formula  symmetry  case  functional  remark  result  experimental value
PdHf₂Sb₃  P4̄m2, no. 115  -  GGA-PBEsol  -  V/N 21.5 Å³ per atom  -
AlCdInO4  R3m  -  GGA-PBEsol  -  Debye temperature from elastic constants 361.1 K  -
ZnRuBaGe₂  I4̄m2, no. 119  -  GGA-PBEsol  -  electrical resistivity at 300 K 44.9 μΩ·cm  -
Sn₂Rh₃Y  P6mm, no. 183  -  HSE06  -  N(E) within ~0.2 eV of EF 0.200 states/eV per atom  -
MoTa₅  P4/mmm, no. 123  -  MACE-MPA-0 (machine-learned potential)  -  VRH shear modulus G 46.85 GPa; E_Hill 131.2 GPa; elastic modulus C11 315.1 GPa; elastic modulus C12 182.1 GPa; elastic modulus C13 173.1 GPa; elastic modulus C33 290.3 GPa  -
OsRbF₆  R3̄, no. 148  fixed KOsF₆ cell  r²SCAN  without LO-TO splitting  highest-frequency Γ mode without LO–TO splitting 684 cm⁻¹  -
Al2Tl2OSe3  P3m1  -  r²SCAN  -  theoretical smallest direct gap 1.067 eV  -
pentacopper silicide (Cu₅Si)  P6̄2m, no. 189  -  r²SCAN  -  lattice constant a 4.396 Å; c 4.127 Å; density 8.314 g/cm3; mean distance to the closest neighbouring atom 2.511 Å  Cu5Si (cubic, P4332): density 7.9 g/cm³